crystal	symmetry	system	functional	remark	result
tetragonal SrRh2Ga2	P4/nmm	-	optB88-vdW	-	mean density of states in a window of roughly ±0.2 eV centred on EF 0.424 states/eV per atom
ScPt7	Fm-3m	neutral Pt vacancy (next to 10 Pt and 2 Sc), 32-atom cell, Pt-rich	TM	doubtful: it includes the strain energy of another functional's geometry	E_f 1.81 eV
orthorhombic In3Al2As4Sb	Imm2	-	HISS	-	me* 0.08 m₀
Cu2InGaS4	I-42m	Ag substituting for Cu, 12.5% Ag	GW (G₀W₀@r2SCAN)	-	calculated max. energy gap near EF 0.932 eV; calculated HOMO-LUMO gap 0.932 eV
CaSnO3	P21/c	N substituting for O (next to 1 Sn), 1 in 24	Hartree-Fock	-	net spin magnetic moment per cell 1 Bohr magnetons; largest single-site spin moment (m_max) 0.813 Bohr magnetons
rhombohedral La2PtAl	R3m	(11-20) surface plane, 6.8 Å thin film	DFT (PBEsol)	-	WF 3.36 eV
orthorhombic RbKAu2S2	Amm2	-	r2SCAN meta-GGA	-	formation energy from the elements -0.89 eV atom⁻¹
Pb5SnS3Se3	Pmm2	-	r2SCAN+rVV10	-	calculated HOMO-LUMO gap 0.189 eV
cubic Mg4Rh7As6	Im-3m	neutral vacancy on the rhodium sublattice (V_Rh) (4-fold site), 34-atom host supercell	LAK	-	mean density of states in a window of roughly ±0.4 eV centred on EF 0.332 states/eV per atom
CoGaGe	P4/nmm	(100) surface, 3.9 Å film	SevenNet-l3i5 (machine-learned potential)	-	γ_surf 0.86 J m⁻²
tetragonal Fr2MoOCl5	I4mm	(100) surface plane, 14.5 Å thin film	r2SCAN meta-GGA	-	γ_surf 0.11 J m⁻²
rhombohedral Sr3Sc4O9	R3	yttrium dopant on a strontium site (Y_Sr) (site 3 of 3), site fraction 1/6	r2SCAN+D3(BJ)-ATM	-	net spin magnetic moment per cell 1 Bohr magnetons; largest single-site spin moment (m_max) 0.065 Bohr magnetons
monoclinic Mg6Te5Se	C2/m	-	vdW-DF-cx	doubtful: it includes the strain energy of another functional's geometry	formation energy from the elements -0.93 eV atom⁻¹
hexagonal Tl3PO4	P63	-	DFT (PBEsol)	-	formation energy from the elements -1.57 eV atom⁻¹
tetragonal LaScPd2	P4/mmm	-	r2SCAN meta-GGA	-	calculated energy gap 0.00 eV
monoclinic CoPtSe4	P2/m	-	DFT-LDA	-	formation energy from the elements -0.30 eV atom⁻¹
SrCaCuN	Cmcm	-	PET-OMat-S (machine-learned potential)	-	formation energy from the elements -0.46 eV atom⁻¹
tetragonal YV2Al4	I4/mmm	(101) surface plane, 12.3 Å thin film	SOGGA	-	WF 4.54 eV
rhombohedral Sc3Hf5N8	R-3m	neutral vacancy on the scandium sublattice (V_Sc), 32-atom host supercell	HSE06 hybrid DFT	-	mean density of states in a window of roughly ±0.4 eV centred on EF 0.167 states/eV per atom
Sn2OF5	C2/m	P substituting for O, 1 in 4	RS-DDH	-	calculated max. energy gap near EF 3.811 eV; calculated HOMO-LUMO gap 3.811 eV; net spin magnetic moment per cell 1 Bohr magnetons; largest single-site spin moment (m_max) 0.559 Bohr magnetons
orthorhombic AgCoF4	Cmmm	(010) surface plane, 3.6 Å thin film	PBEsol+SOC	not the ground state; doubtful: it includes the strain energy of another functional's geometry	γ_surf 0.20 J m⁻²
orthorhombic Ta3Nb3As2P4	Imm2	neutral vacancy on the phosphorus sublattice (V_P) (site 1 of 4), 48-atom host supercell	r2SCAN meta-GGA	-	mean density of states in a window of roughly ±0.4 eV centred on EF 0.263 states/eV per atom
orthorhombic CaMg2S3	Immm	-	SCAN+rVV10	-	hole effective mass (harmonic mean over directions) 0.566 m₀
CoNi3Cu2	P3m1	(11-20) surface, 3.7 Å film	r2SCAN+rVV10	-	net magnetization 0.75 μB per atom